Simulation summary

formula; system; theory; remark; oxygen-17 quadrupolar coupling C_Q [MHz]
a-InGaZnO4 obtained at a quenching rate of 3 K ps⁻¹; O atom (bonded to 1 In, 1 Ga and 2 Zn at 1.98 to 2.23 Å), undefected host, quenched structure no. 1; r2SCAN with semicore states; "such values missed their lab check; a learned potential made the glass"; -2.30